First-principles data

compound	symmetry	case	functional	energy difference ΔE with respect to the unstrained lattice [meV per atom]	mean biaxial stress (tension positive) [GPa]
W2Mo2S5Se3	P3m1	+1.5% biaxial strain in the (0001) plane	PBE+D3(BJ)	6.378	3.793